Calculated properties

compound; symmetry; method; net spin moment [Bohr magnetons per atom]
B2NV2; R-3m; DFT-PBE; 0.0
CaMgTe2; Pna2_1; DFT-PBE; 0.0
CuPtSc; Cmcm; DFT (r2SCAN); 0.0
CeF6Mg; R-3; r2SCAN+U; 0.0
Cl6In2Ti; Fm-3m; HSEsol; 0.0
AlBe2LiO4; I-4; DFT (r2SCAN); 0.0
BaCu2ThTe4; C2/m; HSEsol; 0.0
Cs2S3Sn2; I-4; DFT (r2SCAN); 0.0